Computed values

| Crystal | Space group | Functional | Remark | Alloy formation enthalpy from the I-4m2 parent compounds SrCrNiP2 and CaCrNiP2 [meV/atom] |
|---|---|---|---|---|
| Ni3Cr3Ca2SrP6 | F222, orthorhombic | WC | doubtful: it includes the strain energy of another functional's geometry | 10.52 |